Task: estimate the rev-vdW-DF2 result for the band of the twist of CH2 bonded to C and N (the lower in wavenumber of 2 such; one mode per cell) at the reacting site after the step O-H* + SiMe3(NEt2) → O-SiMe2(NEt2)* + CH4 on amorphous SiO₂ with 4.1 OH/nm² (1.5 nm² cell) (remark: such values missed their lab check in r2SCAN+rVV10; one small patch, and a learned potential made the glass; the product may have lower forms).
Answer: harm. freq. 1290 1/cm